{"compound": "the reaction star-C4* → CCC* + C* on Al-terminated Al3Ti(110)", "system": "star-C4: three bare carbon atoms around a fourth", "method": "harmonic transition-state theory on optB88-vdW//rev-vdW-DF2", "remark": "the same calculation in rev-vdW-DF2 missed its lab check on barriers", "log10 of the forward rate constant in s⁻¹ (200 °C)": 3.6, "log10 of the forward rate constant in s⁻¹ (300 °C)": 5.3, "log10 of the forward rate constant in s⁻¹ (400 °C)": 6.6, "log10 of the backward rate constant in s⁻¹ (300 °C, per site at unit coverages)": -4.0}
{"compound": "Mo→Ni substitution (Mo in place of Ni) at the Σ3 (111)[1-10] symmetric tilt GB in CsCl-structure NiAl", "system": "one solute atom per 0.57 nm²", "method": "r²SCAN", "remark": "not checked against measurements", "Rice-Wang change in the work of separation per solute atom (negative if embrittling) (solute at its most stable site on either fracture surface) [eV]": -0.08, "change in the work of separation per area (solute at its most stable site on either fracture surface) [J/m²]": -0.02, "free-surface segregation energy from a substitutional site in bulk NiAl (negative if bound) (solute at its most stable site on either fracture surface) [eV]": -0.47}
{"compound": "formation of the H2S⁺/O⁻ ion pair in electron collisions with free S(O)H2 molecules", "method": "ωB97M-V//ωB97X-D3(BJ)", "remark": "not checked against measurements", "thermochemical threshold energy at 0 K [eV]": 11.65}
{"compound": "reorganized amorphous SiO2 surface with fluorine after HF adsorption to a coverage of 4.1 nm⁻²", "system": "removal of one surface atom as SiF4(g), 1.45 nm² cell", "method": "RPBE//r²SCAN+rVV10", "remark": "not checked against measurements; a rebuilt layer, which a real surface needn't reach; an upper bound; one patch of a glass that a learned potential made", "removal energy (at the easiest site found, with any ligands taken from the surface) [eV]": 0.28}